Computed values

| Crystal | System | Method | Remark | ΔG‡(80 °C, largest rise from reactants or any earlier minimum) [kJ/mol] | log10 of the Eyring rate constant per bond (s⁻¹) at 80 °C and 1 M etchant |
|---|---|---|---|---|---|
| Si-H cleavage by HF₂⁻(aq) in Si(OH)₂F-H | with 3 extra explicit water molecules and 1 M etchant, via an associative route | ωB97M-V/SMD//B3LYP-D4 | this method missed its lab check; the change with temperature is unreliable | 64.6 | 3.3 |
| the aqueous cleavage of the Ge-O bond of GeH3-OH by HF2⁻ | 3 further explicit waters, etchant at 1 mol/L, associative path | ωB97M-V/SMD//B3LYP-D4 | this method missed its lab check; the change with temperature is unreliable; rough, as its top isn't a saddle | 63.6 | 3.5 |